Calculations on Zr<sub>Hf</sub>–Zr<sub>Hf</sub> in monoclinic hafnium(IV) oxide (charge -1, spin 1/2, about C1 symmetry, nucleus: Hf with 7 O at 2.05 to 2.25 Å, 5.76 Å from the atom with the most spin) with r²SCAN on HSE06 geometries (remark: hardly checked against measurements for such a metal; the isotropic part lacks core polarization) yield an isotropic ¹⁷⁷Hf hyperfine coupling a of 12.5 MHz and an axial ¹⁷⁷Hf hyperfine coupling b (A∥ = a + 2b) of -0.34 MHz.
With rev-vdW-DF2, we obtain for the band of the Si-O stretch of OH bonded to Si (mixed with the bend of OH bonded to Si; motion of the slab's own bonds; the lower in wavenumber of 2 such; 2 modes per cell) at the reacting site after the step Hf-O-H* + HfCl4 → Hf-O-HfCl3* + HCl (earlier: HfCl4 binds at O-H and loses Cl as HCl, then H2O replaces the grafted group's Cl with OH, releasing HCl (three times)) on alpha-cristobalite SiO<sub>2</sub> (101) surface carrying 4.9 × 10¹⁴ single silanols/cm² (cell covering 1.6 square nanometres) (remark: such values missed their lab check in r2SCAN+rVV10; the product may have lower forms) a harmonic wavenumber (intensity-weighted mean) of 881 cm-1.